DFT results

r2SCAN+D3(BJ) predicts that monoclinic TiSn₃SAsSe₆ (Cm, monoclinic) (distant dopant pair) has a density of states within about 0.4 eV of the Fermi level of 0.286 states/eV per atom.